DFT-r2SCAN predicts that Ag2 Hg1 S3 Si1 Te1 (Cm) has a conduction-band effective mass of 0.17 m₀.
DFT-PBEsol gives Cu3NO3Se (R3c) (remark: without LO-TO splitting) a highest optical phonon frequency at Γ of 706 cm-1.
AM05 predicts that Cd1 Pb1 S4 Sn2 (Imma) (in the PbCdSn2Se4 lattice) has a theoretical band gap of 0.00 eV.
M06-2X predicts that hexagonal WSi2 (P6222) (-1% uniaxial strain along [0001]) has a theoretical minimum direct band gap of 3.344 eV and a median photon energy hν for optical transitions of 6.757 eV.
Experiment gives Br1 Cu1 La1 Nb2 O7 (P4/mmm) a = 3.9, c = 11.7 Å (average tetragonal cell). DFT-r2SCAN predicts that Br1 Cu1 La1 Nb2 O7 (P4/mmm) has a length of lattice vector a of 3.889 angstrom, a lattice parameter c of 11.71 angstrom, a calculated density of 5.440 g/cm3 and a mean nearest-neighbour (NN) spacing of 2.047 angstrom.
HSEsol gives Ag2 As2 Au1 K3 (C2/m) (-1.2% isotropic strain within the (001) plane) a theoretical minimum direct band gap of 1.388 eV.
DFT-r2SCAN gives Al1 As1 Se1 Zn1 (R3m) a harmonic mean of the directional hole effective masses of 0.283 m₀, a Hill shear modulus of 37.53 GPa, a Hill-averaged Young's modulus of 95.50 GPa, an elastic modulus C11 of 127.5 GPa and an elastic modulus C12 of 44.70 GPa.
PET-MAD-S 1.6 (machine-learned potential) predicts that Co3AgAl4 (P4/mmm) (at 6 GPa) has an atomic volume of 12.0 Å³/atom.
DFT-PBEsol gives Bi1 I6 In1 Na2 (R3) (-0.5% isotropic strain within the (0001) plane) a harmonic mean of the directional hole effective masses of 0.350 m₀, an energy relative to the unstrained structure of 0.113 meV/atom and an average in-plane normal stress (+ tensile, − compressive) of -0.072 GPa.
DFT-r2SCAN gives N2 V2 W1 Zr1 (P4mm) an atomic volume of 11.9 Å³/atom.
DFT-r2SCAN gives In1 La1 Sr2 Te4 (P2/m) an atomic volume of 37.3 Å³/atom.
DFT-PBEsol predicts that Fe5B2Si (I4/mcm) (at 3 GPa) has a relative volume change of -1.353 %.